Simulation summary

## ScTaB4 in Pmmm
PBE results
D<sub>calc</sub>: 7.905 g/cc
⟨d<sub>NN</sub>⟩: 2.013 angstrom
a: 3.096 angstrom
length of lattice vector b: 3.394 angstrom
c: 5.380 angstrom
⟨d<sub>NN</sub>⟩ (Ta site, 12-fold coordination): 2.464 angstrom

## silicon(IV) oxide in I4<sub>1</sub>/amd, No. 141
PBE results
total (electronic + ionic) dielectric constant: 10
expt.: SiO2 (amorphous): static permittivity = 3.75 (300 K)

## Sn<sub>5</sub>Ge<sub>4</sub>C in R3m, No. 160
PBEsol results
ΔH<sub>f</sub>: 0.3 eV per atom

## LuCoMnSi<sub>2</sub> in I-4m2, No. 119, same cell size and shape as PrCoMnSi<sub>2</sub>
PBEsol results
net spin moment: 0.2 μ_B/atom